PBEsol run on CdZn3O4 in P3m1, +4.5% uniaxial strain along [0001], other dimensions held (remark: without LO-TO splitting) finished: highest Γ-point phonon frequency = 522 cm^-1
PBEsol run on SnTe, atomically thin sheet, ΔL/L_0 = +1.5% along the in-plane direction orthogonal to a shortest lattice vector, other dimensions clamped (remark: doubtful: the k-points may have missed a band edge, or a crossing of bands) finished: EA = 3.5 eV
PBEsol run on HfNiSi2 in Pmma, No. 51 finished: density of states within about 0.2 eV of the Fermi energy = 0.441 states/eV per atom
PBEsol run on NiCu2 in I4/mmm finished: formation enthalpy = 0.0 eV/atom
PBE run on Ba2ZrSnO6 in Fm-3m, No. 225, +2% (001) biaxial strain, out-of-plane dimension fixed (remark: doubtful) finished: E_strain = 11.42 meV atom⁻¹
WC run on ordered WSe1.5Te0.5, atomically thin sheet, biaxial strain ε_∥ = +3.2% finished: calculated VBM–CBM gap = 1.1 eV
PET-OMat-S (machine-learned potential) run on Ti4MoCN4 in R3m, No. 160 finished: formation enthalpy = -1.4 eV/atom
PBEsol run on ScAlGaN3 in P3m1, No. 156 finished: m_e* = 0.46 m_e
PBE+D4 run on 15R-ZnS finished: calculated lowest direct bandgap = 2.148 eV; vs expt.: ZnS (cubic, F-43m): band gap 3.68 eV (298 K)
r2SCAN run on LiInC12 in P6/mmm, No. 191 (remark: doubtful: it relaxed to a cell whose proportions differ from the given one's by over 8%) finished: formation enthalpy = 0.0 eV/atom
PET-MAD-S 1.6 (machine-learned potential) run on double perovskite MgLa2TiO6, under biaxial strain of +3% in the (001) plane finished: E_strain = 17.88 meV atom⁻¹, ⟨σ_∥⟩ (tension positive) = 7.591 GPa
PBEsol run on AlBN2 in R3m, No. 160 finished: m_e* = 0.42 m_e
GW (G0W0@PBE) run on NaBiTi2O6 in P4mm, No. 99, pressurized to 4 GPa finished: calculated lowest direct bandgap = 4.019 eV; vs expt.: Na0.5Bi0.5TiO3 (alloy, R3c) at ambient pressure: optical gap 3.03 eV (ceramic, direct-gap Tauc extrapolation, UV-visible Tauc plot)
PBEsol run on Cu3SbSe4 in I-42m, +1% biaxial strain in the (001) plane finished: strain perpendicular to the (001) plane = -1.397 %
MACE-MPA-0+D3(BJ) (machine-learned potential) run on ZrS3 in P2_1/m, No. 11, +2% (001) biaxial strain, out-of-plane dimension fixed finished: E_strain = 7.353 meV atom⁻¹, ⟨σ_∥⟩ (tension positive) = 2.706 GPa
GFN1-xTB (tight binding) run on ZrSi5N8 in I-4, No. 82 (remark: without LO-TO splitting) finished: highest Γ-point phonon frequency = 839 cm^-1